At the r²SCAN+rVV10 level, NaBaHg2F5 (sodium barium mercury fluoride) (I4/mcm) shows an average volume per atom of 15.6 Å3/atom.
According to r²SCAN, Tl2WO4 (thallium tungsten oxide) (P-3m1) has an average volume per atom of 20.0 Å3/atom.
At the r²SCAN level, NiLaGe2Si (I4mm) shows an average volume per atom of 18.1 Å3/atom.
According to r²SCAN, Zr6RuSb2 (I4/mmm) has an average volume per atom of 22.8 Å3/atom.